Computed values

Si3C5 in P-43m, biaxially strained by -2.25% in the (001) plane
functional: Tersoff (force field)
average volume per atom: 8.9 A^3/atom

BiScO3 in R3c, -1.5% biaxial strain in the (0001) plane, other dimensions held
functional: DFT-PBEsol
hole effective mass m_h* harmonically averaged over directions: 1.609 mₑ
E(ε) − E(0): 6.787 meV per atom
avg. in-plane stress (+ = tension): -5.626 GPa

Ge2SSe in R3m
functional: DFT (LDA)
crystal density: 5.293 g/cm3
average nearest-neighbor distance ⟨d_NN⟩: 2.600 Å
unit-cell parameter a: 3.817 Å
unit-cell parameter c: 19.12 Å
mean Ge-site bond distance (CN = 6): 2.725 Å

CuGaS2 (copper gallium sulfide) in Ama2
functional: HSEsol
remark: doubtful: it includes the strain energy of another functional's geometry
total energy with respect to the I-42d-ordered phase: 56.26 meV per atom

ScAlN2 in P3m1
functional: DFT-PBEsol
G_H: 62.51 GPa
E_Hill: 166.3 GPa
single-crystal elastic constant C11: 271.4 GPa
single-crystal elastic constant C12: 125.8 GPa
single-crystal elastic constant C13: 133.2 GPa

Cd6SeSTe4 in P3, +2.4% uniaxial deformation along [1-100], cell otherwise fixed
functional: GLLB-SC
calculated E_gap: 0.95 eV

Y2ScAlO6 in I4/m, at 4 GPa
functional: DFT-r2SCAN
unit-cell parameter a: 5.355 Å
unit-cell parameter c: 7.637 Å
crystal density: 5.242 g/cm3
average nearest-neighbor distance ⟨d_NN⟩: 1.970 Å
mean Y-site bond distance (CN = 4): 2.333 Å

ScGa2Al3N6 in P3m1
functional: DFT-PBEsol
ΔE_f: -1.19 eV atom⁻¹

PbCdBr4, sheet, +0.5% biaxial strain in its plane
functional: DFT-PBE
hole effective mass m_h* harmonically averaged over directions: 1.144 mₑ
E(ε) − E(0): 0.215 meV per atom
mean in-plane 2D stress (positive = tensile): 0.128 N/m

Pd2SiGe in P2_1, -3% uniaxial deformation along [010], cell otherwise fixed
functional: DFT-PBEsol
remark: doubtful: it relaxed to a cell whose proportions differ from the given one's by over 8%
calculated E_gap: 0.00 eV

InTe (indium monotelluride) in P-6m2, using the InSe cell parameters
functional: PET-MAD-S 1.6+D3(BJ) (machine-learned potential)
lowest optical-branch frequency at the BZ center (negative for an imaginary mode): 20.85 1/cm

WMo3Se3Te5 in Pm
functional: DFT-r2SCAN
remark: doubtful: it includes the strain energy of another functional's geometry
ΔE_f: -0.34 eV atom⁻¹

SnSiO4 in Fmmm
functional: DFT-PBE
ΔE_f: -1.96 eV atom⁻¹

SiGe5P8 in Pm
functional: SevenNet-0 (machine-learned potential)
average volume per atom: 23.2 A^3/atom

Cd2SSe in Cm, 50% unlike-species pairs, Cm ordering
functional: DFT-PBEsol
average volume per atom: 26.3 A^3/atom

Ag2V3S6Te in P-62m, +2.4% uniaxial deformation along [1-100], cell otherwise fixed
functional: DFT-r2SCAN
average DOS within approximately ±0.4 eV of the Fermi level: 0.447 states/eV per atom
E(ε) − E(0): 4.482 meV per atom
uniaxial stress σ (positive in tension): 3.494 GPa